First-principles data

Crystal	Space group	Functional	Energy of formation [eV/atom]
Sr2(CN2)Br2	No. 12	r²SCAN	-1.63
Ti3V2Ge3	No. 193	r²SCAN	-0.68
GdCoRuGe2	No. 119	r²SCAN	-0.59
Fe4Ti2O9	No. 1	r2SCAN+U	-2.29
Sc5SbS4	Immm	r²SCAN	-1.84
Pt2ZrIn	No. 225	r²SCAN	-0.91
NdEuMn4Ge4	No. 123	r²SCAN	-0.60
Hf2CSb	No. 194	r²SCAN	-0.83
Cs3TlF6	No. 139	r²SCAN	-2.58
Ga2SiO5	No. 58	r²SCAN	-2.42
Zr2ZnN	No. 63	r²SCAN	-1.15
thortveitite-type scandium digermanate	-	r²SCAN	-2.75
ordered Ga0.5Al0.5Sb	No. 122	r2SCAN+rVV10	-0.22
NaCaAsO4	No. 62	r²SCAN	-2.30
Ni6AlSn	No. 225	r²SCAN	-0.24
Zr3Co8Zn	No. 160	r²SCAN	-0.20